Simulation summary

Formula	Case	Theory	Remark	Length of the hop over the barrier [Å]	Largest net move of an atom of the glass in the hop over the barrier [Å]	Barrier of that single hop from its shallower side (at coarser settings) [eV]	Barrier of that single hop from its deeper side (at coarser settings) [eV]
Si2N2O in non-crystalline form	one N2 molecule, at the bottleneck of one cell, ring of 6 Si, 5 N and 1 O atoms, centered 1.88 Å from the nearest atom of the unperturbed glass, shortest contact N–O 2.18 Å	r²SCAN+rVV10	a learned potential made the glass; for the intact gas, which may also react with the glass	6.2	0.4	1.64	3.57